Calculated properties

With r2SCAN ΔSCF on r2SCAN+rVV10 geometries, we obtain for a Zn atom (in C2H5Zn; bonded to C, and to 2 O of the surface) of the adsorbed product of the step O-H* + ZnEt2 → O-ZnEt* + C2H6 on a-HfO2 (6.7 OH/nm²) (at a coverage of 0.84/nm²) (remark: its lab check passed, but had no case like this; one small patch, and a learned potential made the glass; its calibration, in a metal, may not carry over; the product may have lower forms) a core-level Zn 2p3/2 binding energy (from the vacuum level of the adsorbate-free surface, calibrated to one measured line) of 1026.46 eV.

Calculations on the reaction O-VO(OiPr)2* + H → O-VO(OiPr)* + iPrOH (ligand's removal by a hydrogen atom; following O-H* + VO(OiPr)3 → O-VO(OiPr)2* + iPrOH; the grafted V is bonded to one O of the surface) on silanol-terminated SiO2(101) in the α-cristobalite structure, αOH = 4.9 OH/nm² (single silanols only) (1.63 nm² simulation cell) with RPBE//r2SCAN+rVV10 (remark: not checked against measurements) yield an activation barrier (from the adsorbed state) of 0.24 eV, a transition-state energy (relative to the separated reactants) of 0.30 eV, a reverse barrier (from the adsorbed products) of 1.77 eV and an overall barrier (largest rise from any state to a later one, desorption included) of 0.37 eV.

With transition-state theory with Eckart tunneling on CCSD(T)//ωB97X-D3(BJ), we obtain for the protolytic elimination of HF from SiCl3F + HCl to form SiCl4 in the gas phase (remark: the same calculation in ωB97M-V missed its lab check on rates) a log10 of the rate constant in cm³ molecule⁻¹ s⁻¹ (100 °C, high-pressure limit) of -39.8, a log10 of the rate constant in cm³ molecule⁻¹ s⁻¹ (200 °C, high-pressure limit) of -34.2, a log10 of the rate constant in cm³ molecule⁻¹ s⁻¹ (300 °C, high-pressure limit) of -30.5 and a log10 of the rate constant in cm³ molecule⁻¹ s⁻¹ (400 °C, high-pressure limit) of -27.9.

With r²SCAN, we obtain for α-Ga2O3 (R-3c) with Cl on 2.08% of the O sites (1.3×10²¹ cm⁻³) (periodic array of neutral dopants, at the undoped r2SCAN lattice) (remark: not checked against measurements) a mean linear lattice strain if the cell were freed of 0.772 %, a lattice strain along c if the cell were freed of 0.818 %, a lattice strain perpendicular to c if the cell were freed of 0.749 %, a linear lattice strain per dopant density of 5.96 Å³ and a calculated change in the band gap from the dopants' lattice strain alone of -0.258 eV.